First-principles data

Within r2SCAN with spin–orbit coupling, holes in KSbB2O6 (space group Cc) (remark: The holes are so heavy that they may hop rather than move in bands, which the calculation assumes) is found to have a S (900 K, doping 1e+18 cm⁻³) of 798 μV/K, a S (900 K, doping 1e+19 cm⁻³) of 599 μV/K, a S (900 K, doping 1e+20 cm⁻³) of 401 μV/K and a S (900 K, doping 1e+21 cm⁻³) of 202 μV/K.
WGa2MnO8 (space group Cmmm) was studied in r2SCAN+U, where its 1D u_rms(Mn) at 0 K equals 0.035 Å, its 1D u_rms(Ga) at 0 K equals 0.038 Å, its 1D u_rms(W) at 0 K equals 0.028 Å and its 1D u_rms(O) at 0 K equals 0.052 Å.
Within r2SCAN+rVV10, shcherbinaite (vanadium pentoxide) (300 K) is found to have a κ_lat (a axis) of 11 W/(m·K), a b-direction phonon thermal conductivity k_ph of 6.4 W/(m·K) and a phonon thermal conductivity parallel to c of 3.7 W/(m·K). In the lab, it shows a thermal conductivity of 4.4 W/(m K) (298 K).
Within r2SCAN+rVV10, In2Se2S (space group I4_1md) is found to have a mean atomic volume of 32.9 A^3/atom.